Simulation summary

Zn-doped CuGaSe2 (10^16 cm⁻³) grown at 950 °C with an anion share of 1 and a Cu share of 1; VASP (PBEsol); chemical potential excess over saturation -1.45 eV
InP, doped with 10^15.4 cm⁻³ Mg, grown at 600 °C with anion share 0.7; HSE (33% exact exchange) defect and phase energies in mass action; chemical potential excess over saturation -0.632 eV
Ga-doped 3C-SiC (10^18.05 cm⁻³) grown at 1400 °C with an anion share of 1; HSE06 defect energies with PBEsol corrections in mass action; chemical potential excess over saturation 0.0633 eV
beryllium-doped GaAs containing 25 mol% AlAs, with a dopant concentration of 10^18.8 cm⁻³, after growth in 10^−1 bar of hydrogen at 900 °C and anion share 0.55 followed by annealing at 400 °C; VASP (PBEsol); chemical potential excess over saturation -0.804 eV
GaAs with 8% GaSb, doped with 10^19.35 cm⁻³ Zn, grown at 500 °C with anion share 0.6 and 10^−1 bar of hydrogen, annealed at 400 °C; HSE (33% exact exchange) defect and phase energies with PBEsol corrections in mass action; chemical potential excess over saturation -0.0243 eV
ZnTe doped to 10^18.85 cm⁻³ with phosphorus and grown at 1000 °C with the anion chemical potential a fraction 0.7 of the way from the anion-poor to the anion-rich limit; HSE (33% exact exchange) defect and phase energies in mass action; chemical potential excess over saturation -0.0825 eV
InSe, doped with 10^17.8 cm⁻³ Cd, grown at 650 °C with anion share 0.9; HSE06 defect energies in mass action; chemical potential excess over saturation 0.188 eV
GaAs with 30% GaP, doped with 10^19.15 cm⁻³ Be, grown at 1000 °C with anion share 0.3; VASP (PBEsol with hybrid band edges); chemical potential excess over saturation -0.402 eV
GaSe, doped with 10^17.7 cm⁻³ Cd, grown at 900 °C with anion share 1; HSE06 defect and phase energies in mass-action equilibrium; chemical potential excess over saturation 0.125 eV
GaSb doped to 10^20.45 cm⁻³ with cadmium and grown at 700 °C with the anion chemical potential a fraction 0.75 of the way from the anion-poor to the anion-rich limit; HSE (33% exact exchange) defect energies in mass action; chemical potential excess over saturation 0.234 eV
GaP doped to 10^17.35 cm⁻³ with magnesium and grown at 1000 °C with the anion chemical potential a fraction 0.75 of the way from the anion-poor to the anion-rich limit; HSE (33% exact exchange) defect and phase energies in mass action; chemical potential excess over saturation -0.596 eV
Mg-doped CuScO2 (10^17.5 cm⁻³) grown at 475 °C with an anion share of 0.55 and a Cu share of 1; HSE06 defect energies in mass-action equilibrium; chemical potential excess over saturation -0.184 eV
CuGaS2 with 45% CuGaSe2, doped with 10^16 cm⁻³ Zn, grown at 950 °C with anion share 1 and copper share 1; our DFT code (r2SCAN); chemical potential excess over saturation -1.33 eV
ZnTe, doped with 10^20.28 cm⁻³ P and 10^20.5 cm⁻³ Be, grown at 1000 °C with anion share 0.4; HSE (33% exact exchange) defect and phase energies in mass action; chemical potential excess over saturation 0.437 eV
lithium-doped ZnTe containing 3 mol% MgTe, with a dopant concentration of 10^17.7 cm⁻³, after growth in 10^0 bar of hydrogen at 1000 °C and anion share 0.55 followed by annealing at 450 °C; VASP (PBEsol with hybrid band edges); chemical potential excess over saturation -0.761 eV
ZnSe doped to 10^19.9 cm⁻³ with lithium and grown at 1000 °C with the anion chemical potential a fraction 1 of the way from the anion-poor to the anion-rich limit; VASP (PBEsol with hybrid band edges); chemical potential excess over saturation -0.167 eV